{"formula": "orthorhombic MoNiAl4", "sg": "#22", "xc": "DFT (r2SCAN)", "calculated band gap [eV]": 0.00}